a (11-20)-oriented ordered Mg0.5Hg0.5S surface in R3m (MgHgS2 termination above MgHgS2, from the bulk band edges) was studied in r²SCAN, where its ionization potential (IP) equals 5.95 eV. a (1 1 2)-oriented LaMgNiSn2 surface in P4/nmm (Ni termination above Sn) was studied in r²SCAN, where its Ni surface-atom displacement along the outward normal, referenced to the slab center equals -0.69 Å. Within DD-RSH-CAM, the point defect F_{Se} in Mg2OSe in Pmmn is found to have a donor level (0/+) above Ev of 3.42 eV, a donor level (0/+) below Ec of 0.86 eV, an acceptor level (−/0) above Ev of 3.43 eV and an acceptor level (−/0) below Ec of 0.85 eV. The point defect F_{O} in Ba3Sc(CO3)F7 in Cmcm (site 8g at 0.1 0.59 0.25, in the growth that favours it most) was studied in r2SCAN with HSE06 band edges (remark: further charges may be stable), where its formation energy (EF = Eg/2) equals 1.87 eV. The point defect Al_{Mg} in olivine-type MgAl2S4 was studied in r2SCAN with HSE06 band edges (remark: further charges may be stable), where its number of unpaired electrons in the +1 charge state equals 0.00 and its number of unpaired electrons in the 0 charge state equals 1. A vacancy of Hf next to a vacancy of O in HfZrO4 in Pc (an ordered alloy) was studied in r²SCAN (remark: v_Hf–v_O(-4) may not be converged; v_Hf–v_O(-6) may not be converged), where its transition level (6−/4−) above Ev equals 4.70 eV. Within PBE0, the Ga_{Zn}–Sn_{Zn} pair in ZnO is found to have a transition level (+/3+) above Ev of 2.39 eV. Within r2SCAN+rVV10 with HSE06 band edges, P on N's site in PbC12N4H10Br2 in P-1 (site 2i at 0.49 0.56 0.47, in equilibrium with the phases into which the crystal would decompose) is found to have a formation energy (EF = Eg/2) of 1.38 eV. Within r²SCAN, the (100) surface of In3AlP4 in P-43m (ending in half a plane of In over 2 P) is found to have an empty surface state depth below EC of 0.12 eV and a direction-averaged surface stress (tensile positive) of 0.2 N/m. Interstitial S in Sr4Se3S in P4/mmm was studied in r2SCAN+rVV10 with HSE06 band edges, where its FWHM at 300 K of the luminescence from hole capture by a centre of charge -2 equals 0.54 eV. Within r2SCAN with HSE06 band edges, the point defect V_{Mo} in Nb2MoO8 in P1 (in the growth that favours it most) is found to have a defect formation energy of the -6 charge state for EF at the valence band edge of 20.78 eV. Within r2SCAN with HSE06 band edges, the point defect Ni_{Zr} in Sr2Zr3O8 in C2/m (site 4h at 0 0.26 0.5) (remark: further charges may be stable) is found to have a zero-phonon transition energy for electron capture by the q = -1 defect of 2.97 eV, a relaxation energy for electron capture in charge state -1 of 1.37 eV, a mean energy of the phonons coupled to electron capture by a center of charge -1 of 61 meV, a lower-bound estimate of the Huang–Rhys parameter S for electron trapping in charge state -1 of 22.4, a classical electron capture barrier ΔEb (initial charge -1) of 0.47 eV and an emission maximum assuming radiative electron capture by a center of charge -1 of 1.60 eV. Within r2SCAN with HSE06 band edges, N on O's site in delafossite AgScO2 in R-3m is found to have a donor level (0/+) above Ev of 0.53 eV, a donor level (0/+) below Ec of 2.98 eV, an acceptor level (−/0) above Ev of 1.15 eV and an acceptor level (−/0) below Ec of 2.36 eV. Within r2SCAN with HSE06 band edges, the point defect S_{Cl} in KZn2(BO3)Cl2 in R32 (in the growth that favours it most) (remark: further charges may be stable) is found to have a defect formation energy of the 0 charge state for EF at the valence band edge of 2.05 eV and a defect formation energy of the -1 charge state for EF at the valence band edge of 4.98 eV. Within r2SCAN+rVV10, HfP2O6F2 in P-3m1 is found to have an exfoliation energy of 17.4 meV Å⁻², a per-atom exfoliation energy of 41 meV/atom, an ionization potential (IP) of the isolated layer of 8.30 eV and a depth of the monolayer conduction band minimum below the vacuum level of 2.72 eV. The point defect Er_{Y} in yttrium aluminium monoclinic (Y4Al2O9) (site 4e at 0.28 0.09 0.81, in the growth that favours it most) was studied in r2SCAN with HSE06 band edges, where its formation energy (EF = Eg/2) equals 0.12 eV. Within r²SCAN, a (1 0 2)-oriented Ag2GaBSe4 surface in I-4 (2 Se termination above Ag2GaBSe and, on the other side, Se termination above Ag2GaBSe) is found to have a mean E_surf of 0.33 J m⁻², an occupied surface-state level above the bulk VBM of 0.25 eV and a mean direction-averaged surface stress (tensile positive) of 0.3 N/m. a (1 0 0)-oriented CaZn2In surface in Pmma (half a layer of Zn termination above CaZnIn) was studied in r²SCAN, where its Zn surface-atom displacement along the outward normal, referenced to the slab center equals -0.22 Å. Ca on Ga's site next to Zr on Ga's site in β-Ga2O3 in C2/m was studied in r²SCAN, where its Eb (positive means attraction) for (Ca_{Ga}-Zr_{Ga})^{•} formed from Ca_{Ga}^{×} + Zr_{Ga}^{•} equals 0.26 eV and its Eb (positive means attraction) for (Ca_{Ga}-Zr_{Ga})^{×} formed from Ca_{Ga}′ + Zr_{Ga}^{•} equals 0.54 eV. Within RPA+ on r2SCAN's orbitals, diffusion of interstitial Ca in Ge (2+ charge state) is found to have a migration energy for three-dimensional diffusion of 1.44 eV. The point defect F_{O} in Zn2SiO4 in I-42d was studied in r2SCAN with HSE06 band edges (remark: further charges may be stable), where its transition level (−/+) above Ev equals 4.65 eV and its transition level (−/+) below Ec equals 0.09 eV. Within HSE06, the point defect Nb_{Zr} in NASICON-type SrZr4(PO4)6 (site 6c at 0 0 0.36) (remark: further charges may be stable) is found to have a donor level (0/+) above Ev of 3.83 eV, a donor level (0/+) below Ec of 2.59 eV, an acceptor level (−/0) above Ev of 5.03 eV, an acceptor level (−/0) below Ec of 1.38 eV, a double acceptor level (2−/−) above Ev of 6.38 eV and a double acceptor level (2−/−) below Ec of 0.03 eV. Within r2SCAN+rVV10, a (1 1 0)-oriented ordered CuGa0.5Al0.5Te2 surface in I-4 (CuGaTe2 termination above CuAlTe2, from the bulk band edges) is found to have an E_vac − E_CBM of 3.86 eV. a (1 0 0)-oriented LaCrS3 surface in Pnma (S termination above La) was studied in r²SCAN, where its magnetization integrated within the sphere around each topmost Cr atom equals 2.76 Bohr magnetons. a (0001)-oriented Zr5Ge3N surface in P63/mcm (half a layer of Zr2N termination above Zr3Ge3) was studied in r²SCAN, where its Zr surface-atom displacement along the outward normal, referenced to the slab center equals -0.03 Å and its N surface-atom displacement along the outward normal, referenced to the slab center equals -0.44 Å. Within r²SCAN, YbCuSi in P63/mmc is found to have a distance between the nearest copper and silicon atoms of 2.34 Å and a distance between the nearest ytterbium and copper atoms of 3.05 Å. Within r2SCAN+rVV10, a (0 1 1)-oriented CuSeO4·5H2O surface in P-1 (O (out of OH2) termination above 2 H (out of OH2) and H) is found to have an O surface-atom displacement along the outward normal, referenced to the slab center of -0.22 Å. V_{Mo} migration in Mo2C in P-31m (path: the easiest) was studied in r2SCAN on a learned potential's paths, where its activation energy for migration equals 2.25 eV. a (1 0 0)-oriented Sc2RuAu surface in P4/mmm (half a layer of Sc termination above RuAu) was studied in r²SCAN, where its direction-averaged surface stress (tensile positive) equals 1.4 N/m. The (001) surface of SnP2O3Cl8 in P-1 (ending in half a plane of Cl over half a plane of Cl and P) was studied in r2SCAN+rVV10, where its surface energy γ equals 0.11 J m⁻². Within r2SCAN+rVV10, MnV2Te6 in C2/m is found to have a layer thickness between outermost atomic planes of 3.58 Å, a center-to-center distance between adjacent layers in the bulk of 6.27 Å and a min. interlayer contact length of 3.76 Å. Within r2SCAN+rVV10, a randomly substituted solid solution of CuAlTe0.75Se1.25 in I-42d is found to have an average Cu–Te nearest-neighbor distance of 2.55 Å, an average Cu–Se nearest-neighbor distance of 2.43 Å, an average Al–Te nearest-neighbor distance of 2.60 Å and an average Al–Se nearest-neighbor distance of 2.42 Å.